| Compound | Space group | Method | Remark | Result |
|---|---|---|---|---|
| ordered Ta0.5Nb0.5V5 | C2/m, monoclinic | HSE06 | - | ΔE_f 0.0 eV/atom |
| cadmium tin selenide (CdSn3Se4) | P4/mmm, tetragonal | TM | doubtful: it includes the strain energy of another functional's geometry | ΔE_f -0.5 eV/atom |
| intermetallic CaNb2Ir2 | I4/mmm, tetragonal | r2SCAN | - | ρ(300 K) 19 micro-ohm cm |
| strontium aluminum sulfide (Sr3Al2S6) | I4/mmm, tetragonal | PBEsol | - | G_VRH 17.37 GPa; VRH-averaged elastic modulus E 47.52 GPa; elastic constant C11 82.27 GPa; elastic constant C12 78.76 GPa; elastic constant C13 27.95 GPa; elastic constant C33 108.2 GPa |